First-principles data

We ran r²SCAN on diffusion of interstitial S in intermetallic ScAl (Pm-3m) (at the energy maximum along the 3D migration pathway, 3 Al and 2 Sc around S, host Al pushed off regular sites) and found that its lower local-mode energy ħω_⊥ of sulfur transverse to the path (frozen host) is 37 meV and its higher S vibrational frequency ħω normal to the jump path in a rigid host lattice is 50 meV.
When diffusion of interstitial S in titanium (P63/mmc) (rate-limiting saddle for diffusion confined to the (001) plane, S bonded to 6 Ti, with host Ti atoms pushed off their ideal sites) is calculated with r²SCAN, the lower local-mode energy ħω_⊥ of sulfur transverse to the path (frozen host) is 41 meV and the higher S vibrational frequency ħω normal to the jump path in a rigid host lattice is 57 meV.
We ran r²SCAN on diffusion of interstitial S in aluminum (Fm-3m) (S adjacent to 6 Al at the highest saddle of the three-dimensional diffusion path, with host Al shifted out of lattice positions) and found that its lower local-mode energy ħω_⊥ of sulfur transverse to the path (frozen host) is 24 meV and its higher S vibrational frequency ħω normal to the jump path in a rigid host lattice is 41 meV.
We ran r²SCAN on one S atom captured by the Si monovacancy in dinickel silicide (Pnma) (sulfur with 9 Ni in its first coordination shell) and found that its lowest of the three local vibrational mode energies of S (host atoms fixed) is 29 meV, its S vibrational energy ħω (middle of three modes, frozen host lattice) is 35 meV and its vibrational quantum hν of S in a rigid host (stiffest of three modes) is 38 meV.